Calculated properties

r2SCAN+rVV10 shifted to the HSE06 gap predicts that MgGa2H2F6 [P-3m1] has a n⊥c (λ = 589 nm) of 1.42 and an index of refraction along c at a wavelength of 589 nm of 1.44.
r2SCAN predicts that roterbärite (BiCuPdSe₃) has a K0 of 47 GPa.
r2SCAN predicts that La₂Ni₃OsSi₄ (lanthanum nickel osmium silicide) [P4̄m2] has a mean atoms-in-molecules (AIM) charge on La of 1.53 e, a mean atoms-in-molecules (AIM) charge on Ni of -0.62 e, a mean atoms-in-molecules (AIM) charge on Os of -1.62 e and a mean atoms-in-molecules (AIM) charge on Si of 0.11 e.
r2SCAN+U predicts that In₃CrF₆ (indium chromium fluoride) [R3̄] has a net magnetization of 0.30 μB per atom.
r2SCAN+rVV10 gives GaSe₂ (gallium selenide) [P1] an average electron effective mass of 0.79 m_0.
r2SCAN predicts that intermetallic Sc₂ZrCo₉ [R3̄m] has a worst-axis ρ0λ of 15.0 ×10⁻¹⁶ Ω m² and a spin polarization of the current of 57 %.
r2SCAN gives CaNiGe (calcium nickel germanide) [I4₁md] an imaginary part of the dielectric constant due to interband transitions at 0.5 eV of 63, an imaginary part of the dielectric constant due to interband transitions at 0.75 eV of 52, an imaginary part of the dielectric constant due to interband transitions at 1 eV of 37, an imaginary part of the dielectric constant due to interband transitions at 1.25 eV of 24, an imaginary part of the dielectric constant due to interband transitions at 1.5 eV of 17 and an imaginary part of the dielectric constant due to interband transitions at 2 eV of 11.
r2SCAN predicts that PrPtSb [P63mc] has a 5d-projected electron count per Pr site in the occupied bands of 2.1, a normalized first moment of the occupied Pr 5d projected density of states about EF of -2.93 eV, a 5d-projected electron count per Pt site in the occupied bands of 9.1, a normalized first moment of the occupied Pt 5d projected density of states about EF of -3.53 eV, a 5s-projected electron count per Sb site in the occupied bands of 1.5 and a normalized first moment of the occupied Sb 5s projected density of states about EF of -10.32 eV.